Simulation summary

Crystal & Space group & Functional & Mean density of states in a window of roughly ±0.4 eV centred on E_F [states/eV per atom] \\
\hline
MoGeSi & Cmcm & r²SCAN & 0.148 \\